With r2SCAN, we obtain for Cd5Hg3S8 (space group No. 156) (biaxially strained by -1% in the (0001) plane) a strain energy of 1.468 meV per atom and an average in-plane normal stress (+ tensile, − compressive) of -0.923 GPa.